Simulation summary

formula  space group  case  theory  remark  calculated band-gap energy [eV]  experiment
AlCo3Mn2(100) surface  No. 65  7.9 Å film  HISS  -  0.00  -
ordered In0.5Ga0.5Sb  No. 31  -  HSE06  -  0.39  In0.5Ga0.5Sb (alloy, F-43m): band gap 0.34 eV
Sn2Se3(010) surface  No. 62  6.0 Å film  HSE06  doubtful: the cells may differ in a second way, such as a distortion that only some of them made, so their differences needn't come from the stated change  2.05  -
CoGa2  Cmcm  (001) surface, 12.1 Å film  r2SCAN+rVV10  -  0.00  -
Ti2MoC3  Pnma  (001) surface, 13.7 Å film  HSE06  -  0.00  -
Zr2VTe4  C2/m  (110) surface, 11.2 Å film  HSE06  -  0.00  -
ordered Zn0.5Cd0.5GeAs2  No. 1  -  HSE06  -  0.74  -
Hf2TiSnS8  C2/m  sheet, 1 layer  HISS  -  1.82  -